FeCoAl2 (P4/mmm), ordering with P4/mmm symmetry, 67% of pairs unlike
functional: PBEsol
energy relative to the P4/mmm order with 33% unlike pairs: -3.405 meV/atom